{"compound": "YbPtO3", "space_group": "Cmcm", "method": "hybrid DFT (HSE06)", "max abs(m) in Yb atomic spheres [μ_B]": 0.98, "max abs(m) in Pt atomic spheres [μ_B]": 0.50, "max abs(m) in O atomic spheres [μ_B]": 0.16}
{"compound": "Ce2 K5 Na1 O24 S6", "space_group": "C2/m", "method": "hybrid DFT (HSE06)", "max abs(m) in Ce atomic spheres [μ_B]": 0.96}
{"compound": "Hf4 N5 Ti1", "space_group": "I4/m", "method": "hybrid DFT (HSE06)", "max abs(m) in Ti atomic spheres [μ_B]": 0.46}
{"compound": "Ir1 Nd3 O7", "space_group": "Pm", "method": "hybrid DFT (HSE06)", "remark": "4f moments left out", "max abs(m) in Ir atomic spheres [μ_B]": 0.87, "max abs(m) in O atomic spheres [μ_B]": 0.24}